Computed values

formula	space group	case	method	remark	result
RhCo	P-6m2	-	r²SCAN	-	net magnetization 1.34 Bohr magnetons per atom
Sn<sub>5</sub>Li<sub>2</sub>(100) surface	P4/mbm, no. 127	slab thickness = 15.3 Å	r²SCAN	doubtful: it includes the strain energy of another functional's geometry	E<sub>surf</sub> 0.50 J m-2